Simulation summary

YScSn2 in Pmc21 by r2SCAN → single-crystal elastic constant C11 128 GPa, single-crystal elastic constant C12 37.4 GPa, single-crystal elastic constant C13 58.3 GPa, single-crystal elastic constant C22 132 GPa, single-crystal elastic constant C23 43.4 GPa, single-crystal elastic constant C33 110 GPa
MgGa2Se2S2 in R-3m by HSE06 → theoretical energy band gap 2.38 eV